Compound & Symmetry & Case & Method & Remark & Result \\
\hline
trinickel silicide & Pm3̄m, no. 221 & interstitial beryllium (Beᵢ) diffusion & r2SCAN meta-GGA & - & net atomic charge of Be from Bader analysis, lowest-energy state 1.48 e; local magnetic moment on Be in the most stable configuration 0 Bohr magnetons; relaxation volume in the lowest-energy state 12.5 Å3; shortest Be-Ni distance in the lowest-energy state 1.91 Å; shortest Be-Si distance in the lowest-energy state 2.13 Å \\
amorphous indium gallium oxide with an atomic In:Ga ratio of 2:1 & - & O atom (bonded to 1 In and 2 Ga; 2.59 Å from the defect) at interstitial H (charge -1; as H on metal; nearest metals Ga at 1.8 Å, In at 1.9 Å, Ga at 2.5 Å, Ga at 2.9 Å and Ga at 3.1 Å) & r2SCAN meta-GGA & such values missed their lab check; a learned potential made the glass; usually not the lowest form at this charge & ¹⁷O NMR quadrupolar coupling parameter C_Q 6.45 MHz; quadrupolar asymmetry parameter ηQ 0.06 \\
amorphous gallium zinc oxide with an atomic Ga:Zn ratio of 5:1 & - & Zn atom (bonded to 5 O; to 4 O without the defect; 3.92 Å from the defect) at interstitial H (charge -1; as H on metal; nearest metals Ga at 1.5 Å, Ga at 2.4 Å, Ga at 2.6 Å, Ga at 3.0 Å and Ga at 3.1 Å) & LAK on r²SCAN geometries & such values missed their lab check; a learned potential made the glass; usually not the lowest form at this charge; the sign means little, as η is near 1 & ⁶⁷Zn quadrupole coupling C_Q (eQV_zz/h) -31.7 MHz \\
Ni-site Sn at the [11̄0] symmetric tilt Σ3 (111) grain boundary in CsCl-type NiAl & - & solute coverage of one atom per 0.57 nm² & r2SCAN meta-GGA & not checked against measurements; the fracture surfaces are metastable & Rice-Wang ΔW_sep per solute, most favorable free-surface site on either side of the fracture (< 0 embrittling) -3.08 eV; areal change in separation energy caused by the solute, for the most favorable site on either fracture surface -0.87 J/m^2; fracture-surface segregation energy, lowest over the sites of both surfaces, relative to substitutional solute in bulk NiAl (negative = attractive) -4.45 eV \\
adlayer of atomic Si on Al/Cu-terminated θ-CuAl₂(101) & - & slab cell with a surface area of 1.41 nm² & optB88-vdW//rev-vdW-DF2 & not checked against measurements; the surface itself rearranges; lies above a mixture of thinner and denser layers in rev-vdW-DF2 & E_f per adsorbate at 6.4 nm⁻² (average, referenced to SiH₄(g) and H₂(g)) -0.04 eV; E_f per adsorbate at 8.5 nm⁻² (average, referenced to SiH₄(g) and H₂(g)) 0.06 eV \\
bare wurtzite ZnO(10-10) & - & ordered monolayer of the amine C6H7N (R-NH2 → RNH2*, R = phenyl), 3.98 molecules per nm², 2 per cell & rev-vdW-DF2 & this kind of calculation missed its lab check; such changes were mostly too negative & vacuum level shift ΔE_vac on coating, excluding band bending -1.92 eV \\
rutile magnesium fluoride & - & substitutional lead impurity at the magnesium site (PbMg), Δμi = 0 for all elements, relative to the elemental phases & HSE06 hybrid DFT & not checked against measurements & formation energy with the Fermi level at midgap 5.79 eV; most stable charge state with the Fermi level at midgap 0.00 e; formation energy in the +2 charge state with the Fermi level at the valence band maximum 0.55 eV; formation energy in the +1 charge state with the Fermi level at the valence band maximum 2.88 eV; formation energy in the 0 charge state with the Fermi level at the valence band maximum 5.79 eV; formation energy in the -1 charge state with the Fermi level at the valence band maximum 14.97 eV \\
rutile tin dioxide & - & substitutional nitrogen impurity at the oxygen site adjacent to a substitutional nitrogen impurity at the oxygen site (NO–NO), charge -1, spin 1/2, about Cs symmetry, nucleus: O with 3 Sn at 2.06 to 2.07 Å, 2.95 Å from the atom with the most spin, mean of 2 alike & r²SCAN on HSE06 geometries & in a test radical the isotropic part was over 25% off the all-electron value & ¹⁷O Fermi contact term -2.81 MHz; anisotropic ¹⁷O hyperfine coupling constant b (A∥ = a + 2b) -2.65 MHz \\